Calculated properties

compound & symmetry & functional & remark & E_mix (ref. Cs2Pb2Cl5Br and Cs2Pb2I5Br, both Amm2) [meV/atom] \\
\hline
Pb2Cs2I3Cl2Br & Amm2 & AM05 & doubtful: the cell and its end members may not have kept one structure & 8.961 \\